intermetallic TaNbAl$_6$ in No. 12, neutral $\mathrm{v_{Al}}$ center (next to 8 Al, 3 Nb and 1 Ta), supercell of 24 atoms by PBEsol → average outward movement of the atoms coordinating the defect site -0.053 Å, greatest distance moved by any host atom 0.139 Å
Cd2TeS in P-4m2, neutral Te vacancy, 32-atom cell by PBE → average outward movement of the atoms coordinating the defect site -0.121 Å, greatest distance moved by any host atom 0.811 Å
Zr$_2$CO in No. 166, neutral $\mathrm{v_{C}}$ center, supercell of 28 atoms by PBEsol → average outward movement of the atoms coordinating the defect site 0.057 Å, greatest distance moved by any host atom 0.064 Å
MnCuAl4 in I422, neutral Al-on-Cu antisite, 24-atom cell by PBE → average outward movement of the atoms coordinating the defect site 0.062 Å, greatest distance moved by any host atom 0.150 Å
Ni3Al4 in P-1, neutral Al vacancy (site 1 of 2), 35-atom cell by PBE → average outward movement of the atoms coordinating the defect site -0.075 Å, greatest distance moved by any host atom 0.160 Å
GeSi$_9$ in No. 160, neutral $\mathrm{Si_{Ge}}$ center, supercell of 40 atoms by PBEsol → average outward movement of the atoms coordinating the defect site -0.034 Å, greatest distance moved by any host atom 0.042 Å
WMoSe$_4$ (tungsten molybdenum selenide) in No. 187, neutral $\mathrm{W_{Mo}}$ center, supercell of 24 atoms by PBE+D3(BJ) → average outward movement of the atoms coordinating the defect site 0.003 Å, greatest distance moved by any host atom 0.005 Å
Pt$_5$TlSi (platinum thallium silicide) in No. 123, neutral $\mathrm{v_{Tl}}$ center, +2.25% biaxial strain in the (001) plane of the ordered structure, 28-atom supercell by PBEsol → average outward movement of the atoms coordinating the defect site -0.077 Å, greatest distance moved by any host atom 0.133 Å
Si$_4$GeSn$_3$ in No. 160, neutral $\mathrm{v_{Si}}$ center (site 3 of 4), supercell of 32 atoms by PBEsol → average outward movement of the atoms coordinating the defect site -0.249 Å, greatest distance moved by any host atom 0.446 Å
Hf$_2$CN in No. 166, neutral $\mathrm{v_{Hf}}$ center, supercell of 52 atoms by PBEsol → average outward movement of the atoms coordinating the defect site 0.096 Å, greatest distance moved by any host atom 0.114 Å
γ-CuI, neutral $\mathrm{v_{I}}$ center, supercell of 32 atoms by PBE → average outward movement of the atoms coordinating the defect site 2.389 Å, greatest distance moved by any host atom 2.389 Å
MoWO$_6$ (molybdenum tungsten oxide) in No. 99, neutral $\mathrm{v_{Mo}}$ center, supercell of 32 atoms by PBE (remark: doubtful: the result may have an error that comes from the set-up or the analysis) → average outward movement of the atoms coordinating the defect site -0.395 Å
OsPtO$_4$ (osmium platinum oxide) in No. 65, neutral $\mathrm{v_{Pt}}$ center, supercell of 24 atoms by PBE → average outward movement of the atoms coordinating the defect site 0.142 Å, greatest distance moved by any host atom 0.172 Å
HfCoNiSi$_2$ (hafnium cobalt nickel silicide) in No. 119, neutral $\mathrm{Ni_{Co}}$ center, supercell of 25 atoms by PBE → average outward movement of the atoms coordinating the defect site 0.013 Å, greatest distance moved by any host atom 0.014 Å
NbMoSe$_4$ (niobium molybdenum selenide) in No. 187, neutral $\mathrm{v_{Mo}}$ center, supercell of 24 atoms by rev-vdW-DF2 → average outward movement of the atoms coordinating the defect site -0.004 Å, greatest distance moved by any host atom 0.027 Å
HfTiSe$_2$Te$_2$ in No. 156, neutral $\mathrm{Te_{Se}}$ center (next to 3 Ti), supercell of 24 atoms by r²SCAN+D3(BJ) → average outward movement of the atoms coordinating the defect site 0.078 Å, greatest distance moved by any host atom 0.079 Å
intermetallic MgAl$_3$ in No. 65, neutral $\mathrm{v_{Al}}$ center (next to 8 Al and 4 Mg), supercell of 32 atoms by PBEsol → average outward movement of the atoms coordinating the defect site -0.022 Å, greatest distance moved by any host atom 0.083 Å
4H-ZnS in P63mc, neutral Zn vacancy (site 2 of 2), 32-atom cell by PBEsol → average outward movement of the atoms coordinating the defect site -0.065 Å, greatest distance moved by any host atom 0.115 Å
LiAlS$_2$ (lithium aluminum sulfide) in No. 160, neutral $\mathrm{v_{Al}}$ center, supercell of 28 atoms by PBEsol → average outward movement of the atoms coordinating the defect site 0.014 Å, greatest distance moved by any host atom 1.719 Å
B20 MnSi, neutral $\mathrm{v_{Si}}$ center, supercell of 32 atoms by r2SCAN → average outward movement of the atoms coordinating the defect site -0.021 Å, greatest distance moved by any host atom 0.054 Å
B1 CaTe, neutral $\mathrm{v_{Ca}}$ center, supercell of 32 atoms by PBE → average outward movement of the atoms coordinating the defect site 0.038 Å, greatest distance moved by any host atom 0.048 Å
Ta3Nb2C5 in C2/m, neutral Ta-on-Nb antisite, 30-atom cell by PBEsol → average outward movement of the atoms coordinating the defect site -0.012 Å, greatest distance moved by any host atom 0.014 Å
intermetallic Ta$_2$AgAl$_5$ in No. 123, neutral $\mathrm{v_{Al}}$ center (next to 8 Al and 4 Ta), supercell of 32 atoms by r2SCAN → average outward movement of the atoms coordinating the defect site -0.012 Å, greatest distance moved by any host atom 0.057 Å
GaSc5N6 in Pm, neutral N vacancy (site 5 of 6), 24-atom cell by r2SCAN → average outward movement of the atoms coordinating the defect site 0.068 Å, greatest distance moved by any host atom 0.296 Å
Nb$_2$AlC MAX phase in No. 194, neutral $\mathrm{v_{C}}$ center, supercell of 32 atoms by PBE → average outward movement of the atoms coordinating the defect site 0.010 Å, greatest distance moved by any host atom 0.019 Å
InGaZnO$_4$ (indium gallium zinc oxide) in No. 160, neutral $\mathrm{Zn_{Ga}}$ center, supercell of 28 atoms by PBEsol → average outward movement of the atoms coordinating the defect site 0.061 Å, greatest distance moved by any host atom 0.095 Å
Ge7Si3 in R3m, neutral Ge vacancy (site 7 of 7), 30-atom cell by PBE → average outward movement of the atoms coordinating the defect site -0.330 Å, greatest distance moved by any host atom 0.443 Å
calcite-type NiCO$_3$, neutral $\mathrm{v_{Ni}}$ center, supercell of 30 atoms by PBE → average outward movement of the atoms coordinating the defect site 0.154 Å, greatest distance moved by any host atom 0.270 Å
HfZrSi2O8 in I-4m2, neutral O vacancy (site 1 of 2), 36-atom cell by LDA → average outward movement of the atoms coordinating the defect site -0.234 Å, greatest distance moved by any host atom 0.246 Å
InGa2As3 in P1, neutral Ga vacancy (site 3 of 4), 24-atom cell by LDA → average outward movement of the atoms coordinating the defect site -0.283 Å, greatest distance moved by any host atom 0.389 Å
WMo3S4Se4 in P3m1, neutral Se-on-S antisite (site 2 of 4), 36-atom cell by PBE+D3(BJ) → average outward movement of the atoms coordinating the defect site 0.041 Å, greatest distance moved by any host atom 0.046 Å
Rb3Mn2Cl7 in I4/mmm, neutral Rb vacancy (12-fold site), 24-atom cell by PBE → average outward movement of the atoms coordinating the defect site 0.001 Å, greatest distance moved by any host atom 0.129 Å